At the PBEsol level, Ir2RhPt12 (I4/m, No. 87) shows a density of states N(E) averaged over approximately E_F ± 0.4 eV of 1.457 states/eV per atom and an energy relative to the composition-weighted average of RhPt4 and IrPt4 in their I4/m forms of -1.456 meV/atom. According to PBEsol, Ni incorporated on the Co sublattice in Co2AuSn4 (R-3m, No. 166) (1 in 8) has a density of states N(E) averaged over approximately E_F ± 0.4 eV of 0.539 states/eV per atom. At the HSE06 level, Li substituting for Cu in Mo6IrCu (Pm-3) (1 in 4) shows a density of states N(E) averaged over approximately E_F ± 0.4 eV of 0.816 states/eV per atom. At the MS-B86bl level, Cd incorporated on the Pd sublattice (site 2 of 3) in Ba2Pd4SbBi3 (C222, No. 21) (1 in 12) shows a density of states N(E) averaged over approximately E_F ± 0.4 eV of 0.460 states/eV per atom. At the PBEsol level, neutral interstitial Li in TiRuSi (Pnma, No. 62) (24-atom cell) (remark: doubtful: the average over energy may be far from the value at the Fermi level itself, and can even change the other way) shows a density of states N(E) averaged over approximately E_F ± 0.4 eV of 0.551 states/eV per atom. According to N12, infinite-layer CaCuO2 has a density of states N(E) averaged over approximately E_F ± 0.4 eV of 0.187 states/eV per atom. According to r²SCAN, BaCuZn2 (R-3m) has a density of states N(E) averaged over approximately E_F ± 0.4 eV of 0.604 states/eV per atom. At the AM05 level, Pb incorporated on the Ni sublattice in γ′-Ni3Al (4.17% Pb) shows a density of states N(E) averaged over approximately E_F ± 0.4 eV of 0.963 states/eV per atom, a cell spin magnetic moment of 0.013 Bohr magnetons and a largest local magnetic moment (spin contribution) of 0.001 Bohr magnetons. At the OFR2 level, IrAl2O6 (P4_2/mnm, No. 136) shows a density of states N(E) averaged over approximately E_F ± 0.4 eV of 0.417 states/eV per atom. At the r²SCAN+rVV10 level, Pd15AuIn4 (P4/mmm) shows a density of states N(E) averaged over approximately E_F ± 0.4 eV of 0.752 states/eV per atom. According to r²SCAN+rVV10, a neutral Y vacancy in Y3NiZn2Al3 (P-62m) (27-atom cell) has a density of states N(E) averaged over approximately E_F ± 0.4 eV of 0.626 states/eV per atom. According to PBEsol, BaPtZn (P6_3/mmc, No. 194) (remark: doubtful) has a density of states N(E) averaged over approximately E_F ± 0.4 eV of 0.404 states/eV per atom. At the PBEsol level, Sc3GaN (Pm-3m, No. 221) shows a density of states N(E) averaged over approximately E_F ± 0.4 eV of 0.421 states/eV per atom. According to r²SCAN, a neutral V vacancy in ScV2B6 (P6/mmm) (27-atom cell) has a density of states N(E) averaged over approximately E_F ± 0.4 eV of 0.227 states/eV per atom. According to MS-PBEl, V12Ga3Sn (Pmmm, No. 47) has a density of states N(E) averaged over approximately E_F ± 0.4 eV of 1.286 states/eV per atom. According to vdW-DF-cx, NbNi2Si2 (I4/mmm) has a density of states N(E) averaged over approximately E_F ± 0.4 eV of 0.589 states/eV per atom. At the r²SCAN+rVV10 level, Au incorporated on the Co sublattice in TaCoCuAl (P4mm, No. 99) (1 in 8) shows a density of states N(E) averaged over approximately E_F ± 0.4 eV of 0.591 states/eV per atom. At the HSE06 level, Al substituting for Ga in Mn2Co3Ga (P-3m1) (1 in 6) (remark: doubtful: the cell isn't fully relaxed) shows a density of states N(E) averaged over approximately E_F ± 0.4 eV of 0.476 states/eV per atom, a spin polarization around the Fermi energy of -43.30 %, a cell spin magnetic moment of 75.17 Bohr magnetons and a largest local magnetic moment (spin contribution) of 3.889 Bohr magnetons. At the r²SCAN+rVV10 level, a neutral missing Pt atom in CoPtNiSi3 (R3m, No. 160) (24-atom cell) shows a density of states N(E) averaged over approximately E_F ± 0.4 eV of 0.476 states/eV per atom. At the rMS-RPBEl level, CaScSe2 (P4/nmm, No. 129) shows a density of states N(E) averaged over approximately E_F ± 0.4 eV of 0.377 states/eV per atom. At the HSE06 level, S substituting for N in Ti4ZnInN2 (P-6m2) (1 in 8) shows a density of states N(E) averaged over approximately E_F ± 0.4 eV of 0.326 states/eV per atom. According to PBEsol, a neutral native Nb interstitial in Hf2Nb2C3 (P-1, No. 2) (35-atom cell) has a density of states N(E) averaged over approximately E_F ± 0.4 eV of 0.351 states/eV per atom. At the r²SCAN level, a neutral Ag vacancy in Y4Ag (I4/mmm) (25-atom cell) shows a density of states N(E) averaged over approximately E_F ± 0.4 eV of 1.488 states/eV per atom. According to HSE06, I substituting for S (site 2 of 3) in a sheet of MoVS3Se (16.7% I) has a density of states N(E) averaged over approximately E_F ± 0.4 eV of 0.245 states/eV per atom. At the WC level, TaRh (Pmma, No. 51) shows a density of states N(E) averaged over approximately E_F ± 0.4 eV of 0.832 states/eV per atom. At the PBEsol level, Pt incorporated on the Rh sublattice in HfRhNi4 (F-43m, No. 216) (1 in 4) shows a density of states N(E) averaged over approximately E_F ± 0.4 eV of 1.310 states/eV per atom. According to AM05, NbW2MoCo8 (P-4m2) has a density of states N(E) averaged over approximately E_F ± 0.4 eV of 1.662 states/eV per atom, a spin polarization around the Fermi energy of -12.19 % and a largest local magnetic moment (spin contribution) of 0.450 Bohr magnetons. According to optB88-vdW, neutral interstitial B in Ba2Pd3AuSn4 (P-4m2, No. 115) (30-atom cell) has a density of states N(E) averaged over approximately E_F ± 0.4 eV of 0.506 states/eV per atom. At the HSE06 level, a neutral Sn vacancy (4-fold site) in La2Ir4Sn3Ge (P-4m2) (30-atom cell) shows a density of states N(E) averaged over approximately E_F ± 0.4 eV of 0.397 states/eV per atom. At the HSE06 level, Ir16NiPt (C2/m, No. 12) shows a density of states N(E) averaged over approximately E_F ± 0.4 eV of 0.771 states/eV per atom and an energy relative to the composition-weighted average of Ir8Pt and Ir8Ni in their I4/mmm forms of 0.079 meV/atom. At the vdW-DF3-opt1 level, a neutral missing P atom (site 6 of 7) in Ta3Nb2Mo2P7 (P3m1, No. 156) (42-atom cell) shows a density of states N(E) averaged over approximately E_F ± 0.4 eV of 0.448 states/eV per atom. At the OFR2 level, LaCoGe (P4/nmm, No. 129) shows a density of states N(E) averaged over approximately E_F ± 0.4 eV of 0.724 states/eV per atom, a spin polarization around the Fermi energy of 17.58 % and a largest local magnetic moment (spin contribution) of 0.518 Bohr magnetons.